First-principles data

bare W(110), reacted SiCl2 (split into ClSi (on W) and Cl (on W)), coverage 0.88 per nm²
functional: r2SCAN on r2SCAN+rVV10 geometries
remark: other products may be lower
work function with the adsorbate: 4.98 eV

clean Rh(111), adsorbed product of the step ZnEt* → Zn* + Et* (earlier: ZnEt2 dissociates at its bond to Et), adsorbate coverage of 1.01 per nm²
functional: r2SCAN on r2SCAN+rVV10 geometries
remark: the product may have lower forms
work function with the adsorbate: 4.31 eV

bare C54-TiSi2(001), intact adsorbed SO2, coverage 0.64 per nm²
functional: r2SCAN on r2SCAN+rVV10 geometries
remark: the thin slab distorts; the surface is metastable, as it has a lower form; at best metastable, as a reacted form is lower
work function with the adsorbate: 3.94 eV

clean Cu(111), adsorbed product of the step N2H4 → NHNH2* + H* (N2H4 dissociates at a bond to H), adsorbate coverage of 1.14 per nm²
functional: r2SCAN on r2SCAN+rVV10 geometries
remark: the product may have lower forms
work function with the adsorbate: 3.82 eV